Simulation summary

| Crystal | Symmetry | System | Functional | Remark | Lattice thermal conductivity at 200 K [W/(m K)] | Lattice thermal conductivity at 400 K [W/(m K)] | Lattice thermal conductivity at 600 K [W/(m K)] |
|---|---|---|---|---|---|---|---|
| 3C-SiC | - | scandium at the carbon position, charge state +3, off-site Sc (interstitial–vacancy-like), free-carrier scattering neglected, defect concentration 1×10²⁰ cm⁻³ | r²SCAN + T-matrix and Boltzmann transport | this method missed its lab check on dopants that give free carriers; the defect's scattering is probably a little low; rough, as an atom is too loosely held to be harmonic | 158 | 110 | 86.4 |
| zinc-blende AlAs | F-43m | H on As's site, charge +2, H relaxed off the site, no free-carrier scattering, 1e20 defects/cm³ | r²SCAN + T-matrix and Boltzmann transport | this method missed its lab check on dopants that give free carriers; the defect's scattering is probably a little low | 34.1 | 21.6 | 16.5 |
| corundum-type Ga<sub>2</sub>O<sub>3</sub> | - | nitrogen at the oxygen position, -1 charge state, 1 × 10²⁰ defects per cm³, excluding scattering by free carriers, isotropic average | HSE06 (partly with r²SCAN force constants) + T-matrix and Boltzmann transport | the same calculation in r2SCAN missed its lab check on dopants that give free carriers; the defect's scattering is probably a little low | 24.1 | 10.4 | 6.82 |
| cubic diamond (C) | - | substitutional manganese, defects of charge -1 at 1 × 10²⁰ cm⁻³, no scattering by free electrons or holes | r²SCAN + T-matrix and Boltzmann transport | this method missed its lab check on dopants that give free carriers | 1070 | 511 | 432 |
| MgO | - | interstitial hydrogen atom, defects of charge +1 at 1 × 10²⁰ cm⁻³, no scattering by free electrons or holes | r²SCAN + T-matrix and Boltzmann transport | this method missed its lab check on dopants that give free carriers; the defect's scattering is probably a little low | 62.7 | 32.4 | 21.3 |
| ZnO | - | silicon at the zinc position, +2 charge state, 1 × 10²⁰ defects per cm³, excluding scattering by free carriers, isotropic average | PBEsol (partly with r²SCAN force constants) + T-matrix and Boltzmann transport | the same calculation in r2SCAN missed its lab check on dopants that give free carriers; the defect's scattering is probably a little low | 51.2 | 24.8 | 15.8 |
| corundum (Al<sub>2</sub>O<sub>3</sub>) | - | phosphorus at the aluminum position, +2 charge state, 1 × 10²⁰ defects per cm³, excluding scattering by free carriers, isotropic average | PBEsol (partly with r²SCAN force constants) + T-matrix and Boltzmann transport | the same calculation in r2SCAN missed its lab check on dopants that give free carriers; the defect's scattering is probably a little low | 59.6 | 23.1 | 15.1 |
| Ge | - | interstitial silicon atom, defect conc. 1E20/cm³, charge 0 | r²SCAN + T-matrix and Boltzmann transport | this method missed its lab check | 40.5 | 24.0 | 17.5 |